[r2SCAN+rVV10] β-Si₃N₄ (0001) with surface densities of 6.0 nm⁻² for NH₂ and 6.0 nm⁻² for NH, Zr atom (in C9H17N2Zr; bonded to 2 N and 5 C, and to N of the surface) of the adsorbed product of the step N-H* + ZrCp(NMe2)3 → N-Zr(C5H5)(NMe2)2* + HNMe2, surface concentration Γ = 0.67 nm⁻² (remark: the product may have lower forms): shortest Zr–N bond = 2.04 Å, length of the longest zirconium–nitrogen bond = 2.10 Å, shortest Zr–C bond = 2.51 Å, length of the longest zirconium–carbon bond = 2.57 Å, length of the Zr-N bond to the substrate = 2.11 Å, vertical position with respect to the top non-H surface atom prior to adsorption = 2.2 Å
[r2SCAN+rVV10] monoclinic HfO₂(1̄11) hydroxylated to 2.3 bridged and 2.3 terminal OH groups/nm², Zr atom (bonded to 4 N, and to 2 O of the surface) of intact adsorbed Zr(NMe2)4, surface concentration Γ = 0.76 nm⁻² (remark: at best metastable, as a reacted form is lower): shortest Zr–N bond = 2.07 Å, length of the longest zirconium–nitrogen bond = 2.35 Å, smallest r(Zr–O) to a substrate atom = 2.17 Å, longest Zr–O(surf) bond length = 2.27 Å, vertical position with respect to the top non-H surface atom prior to adsorption = 1.1 Å
[r2SCAN+rVV10] adsorbate-free Ir(111), Zr atom (in C9H17N2Zr; bonded to 2 N and 5 C, and to 3 Ir of the surface) of reacted ZrCp(NMe2)3 (split into C9H17N2Zr (on Ir) and C2H6N (on Ir)), surface concentration Γ = 0.98 nm⁻² (remark: other products may be lower): shortest Zr–N bond = 2.17 Å, length of the longest zirconium–nitrogen bond = 2.19 Å, shortest Zr–C bond = 2.54 Å, length of the longest zirconium–carbon bond = 2.61 Å, smallest r(Zr–Ir) to a substrate atom = 2.70 Å, longest Zr–Ir(surf) bond length = 2.88 Å
[r2SCAN+rVV10] SiO₂(101) (α-cristobalite, single SiOH: 4.9 nm⁻²), Zr atom (in C12H34N4Zr; bonded to 4 N, and to O of the surface) of reacted Zr(NEtMe)4 (turned into C12H34N4Zr (with H2 from the slab, on O)), surface concentration Γ = 0.61 nm⁻² (remark: other products may be lower): shortest Zr–N bond = 2.04 Å, length of the longest zirconium–nitrogen bond = 2.41 Å, length of the Zr-O bond to the substrate = 1.99 Å, vertical position with respect to the top non-H surface atom prior to adsorption = 1.8 Å
[r2SCAN+rVV10] clean Si(100)-p(2×2) surface with asymmetric dimers, Zr atom (bonded to 3 N and 5 C, and to Si of the surface) of intact adsorbed ZrCp(NMe2)3, surface concentration Γ = 0.85 nm⁻² (remark: partly dissociated, with a bond stretched by over 18%): shortest Zr–N bond = 2.10 Å, length of the longest zirconium–nitrogen bond = 2.47 Å, shortest Zr–C bond = 2.56 Å, length of the longest zirconium–carbon bond = 2.60 Å, length of the Zr-Si bond to the substrate = 3.10 Å, vertical position with respect to the top non-H surface atom prior to adsorption = 2.2 Å
[r2SCAN+rVV10] uncovered (111) face of CoSi₂ with a terminal silicon–cobalt–silicon trilayer, Zr atom (bonded to 4 N, and to 3 Co of the surface) of intact adsorbed Zr(NMe2)4, surface concentration Γ = 0.91 nm⁻²: shortest Zr–N bond = 2.09 Å, length of the longest zirconium–nitrogen bond = 2.33 Å, smallest r(Zr–Co) to a substrate atom = 3.20 Å, longest Zr–Co(surf) bond length = 3.26 Å, vertical position with respect to the top non-H surface atom prior to adsorption = 1.8 Å
[r2SCAN+rVV10] gaseous tetrakis(diethylamido)zirconium (Zr(NEt2)4), Zr atom (bonded to 4 N), isolated, in vacuum: shortest Zr–N bond = 2.06 Å, length of the longest zirconium–nitrogen bond = 2.08 Å
[r2SCAN+rVV10] hydrogen-passivated Si₀.₅Ge₀.₅(100)-2×1 surface (one H on each dimer atom), Zr atom (in C6H18N3Zr; bonded to 3 N, and to Si of the surface) of the adsorbed product of the step Si-H* + Zr(NMe2)4 → Si-Zr(NMe2)3* + HNMe2, surface concentration Γ = 0.82 nm⁻² (remark: one random arrangement of the alloy; the product may have lower forms): shortest Zr–N bond = 2.02 Å, length of the longest zirconium–nitrogen bond = 2.03 Å, length of the Zr-Si bond to the substrate = 2.82 Å, vertical position with respect to the top non-H surface atom prior to adsorption = 2.8 Å